Computed values

When Na on free-standing pristine 1L 1H-WSe2 under +6% biaxial strain (tensile) is calculated with rev-vdW-DF2 on r²SCAN+rVV10 geometries (remark: not checked against measurements), the cross-layer diffusion barrier starting at the landing site is 3.11 eV.

When one Pb atom on free-standing monolayer 1H-MoS2 with three empty S columns about one ring is calculated with r²SCAN+rVV10 (remark: not checked against measurements; leaving the opening costs more), the cross-layer diffusion barrier starting at the landing site is 2.74 eV.